DFT results

KTi5O8 [Cm] was studied in r2SCAN, where its net magnetization equals 0.14 Bohr magnetons per atom.
Within r2SCAN, ScSn2 [P6222] is found to have a net magnetization of 0.00 Bohr magnetons per atom.
Cs4Sn2Te7 [C2] was studied in r²SCAN+rVV10, where its net magnetization equals 0.00 Bohr magnetons per atom.
NaB9As2P8 [C222] was studied in PBEsol, where its net magnetization equals 0.00 Bohr magnetons per atom.
Within r2SCAN, rubidium metatitanate (Rb2TiO3) [P-1] is found to have a net magnetization of 0.00 Bohr magnetons per atom.
La2MgZrO6 [P21/c] was studied in r2SCAN, where its net magnetization equals 0.00 Bohr magnetons per atom.
Within r2SCAN, CeYSb2 [R-3m] (remark: the magnetic order is undecided) is found to have a net magnetization of 0.00 Bohr magnetons per atom.
LiSrGaN2 [P-1] was studied in r2SCAN, where its net magnetization equals 0.00 Bohr magnetons per atom.